When TiGe3 in Cmcm, no. 63 (with the lattice vectors of ScGe3) is calculated with optB88-vdW, the density of states within about 0.2 eV of the Fermi level is 0.470 states/eV per atom.